PET-OMAD-S (machine-learned potential) gives GeSe3Sn (space group P2_1/c) (remark: doubtful: it includes the strain energy of another functional's geometry) a formation energy of -0.31 eV atom⁻¹.
OFR2 gives the (101) surface plane of Ni3TiZn2 (space group P4/mmm) (10.5 Å thin film) (remark: doubtful: it includes the strain energy of another functional's geometry) a surface energy γ of 2.13 J/m2.
PBEsol+D3(BJ) gives the (100) surface of SrAuGa2Sn (space group Imm2) (8.7 Å film) a work function Φ of 3.84 eV.
PBEsol+DMFT predicts that FeCo2Pt (space group P4/mmm) has a max. long-lived d moment (PM state) of 2.289 μB and a max. d-shell μ_inst of 2.634 μB.
DFT-HSE06 gives the (001) surface plane of Ge2NiPd2V (space group P-4m2) (13.3 Å thin film) (remark: doubtful) a work function Φ of 4.70 eV.
vdW-DF-C09 gives the point defect Sn_Hg in cinnabar-type mercuric selenide (sublattice concentration 1/12) (remark: doubtful: it includes the strain energy of another functional's geometry) a substitutional energy of -0.53 eV.
MACE-MPA-0 (machine-learned potential) gives the (101) surface plane of HfP2Sc2 (space group P4/mbm) (12.7 Å thin film) a surface energy γ of 1.81 J/m2.
HSEsol gives the (10-10) surface plane of Co2Fe2NiPt (space group P-3m1) (10.5 Å thin film) a work function Φ of 4.11 eV.